Within PBEsol ΔSCF on r2SCAN+rVV10 geometries, an N atom (bonded to 2 C and Mo) of intact adsorbed Mo(NMe2)4 on OH-terminated amorphous Al2O3 (7.2 OH nm⁻²) (adsorbed at a surface density of 0.90 × 10¹⁴ per cm²) (remark: not checked against measurements; one small patch, and a learned potential made the glass; the surface is metastable, as it has a lower form; at best metastable, as a reacted form is lower) is found to have a core-level N 1s binding-energy shift (relative to N bonded to 2 C and Mo in gaseous Mo(NMe2)4) of 0.88 eV.
an Ni atom at an interstitial site inside a suspended 1T-PtSe2 monolayer was studied in r2SCAN+rVV10+SOC (remark: such values missed their lab check), where its ε(-/0) − E_v equals 1.08 eV, its E_c − ε(-/0) equals 0.32 eV and its charge-state transition energy E(0/-1) on the absolute vacuum scale equals -4.68 eV.
IrClBr⁻(g) → IrCl⁻(g) + Br(g) was studied in ωB97M-V//ωB97X-D3(BJ) (remark: not checked against measurements; a ground state's spin is unsure), where its ΔE_diss(0 K) equals 4.67 eV.
H2 adsorbed on O-bound (ethylcyclopentadienyl)ruthenium fragment from the reaction of (EtCp)2Ru with surface O-H (byproduct EtCpH) on amorphous TiO2 having 4.1 OH per nm² (cell footprint 1.46 nm²) was studied in optB88-vdW//r2SCAN+rVV10 (remark: not checked against measurements; includes a rearrangement of the surface; one patch of a glass that a learned potential made; the adsorbed molecule has a nearly broken bond), where its molecular adsorption energy (negative if bound) equals -0.26 eV.
the reaction MoI4(g) + 3 SiH3CH3(g) → MoSi2(s) + SiI4(g) + 9/2 H2(g) + 3 CH3(g) was studied in ωB97M-V with measured sublimation enthalpies and rev-vdW-DF2's formation energy of the solid (remark: this method missed its lab check), where its ΔH_rxn(298 K) equals 1.86 eV.
monoclinic (P21/c) HfO2 with Lu on 6.25% of the cation sites and Ta on 6.25% of the cation sites (stress-free, one quasi-random Hf28Lu2Ta2O64 cell) was studied in DFT-LDA (remark: not checked against measurements), where its tr(ε_∞)/3 equals 5.03.
Diffusion of the Mo(Ni)-V(Ni) complex in MnP-type NiSi (No. 62) (path: the lowest for long-range travel along one line) was studied in r2SCAN meta-GGA (remark: not checked against measurements), where its migration barrier E_m equals 2.38 eV.
Within HSE06 + transition-state theory with r2SCAN prefactors, O-vacancy defect in an a-Ga-Zn-O film composition of Ga:Zn = 2:1 (atomic) (168-atom cell, configuration 7) (remark: a learned potential made the glass; not checked against measurements; corrected for the glass's own relaxation) is found to have an activation energy of the defect diffusion coefficient, charge +2, 100–400 °C of 1.74 eV and a log₁₀(D₀ / cm² s⁻¹) for charge state +2, 100–400 °C of -1.5.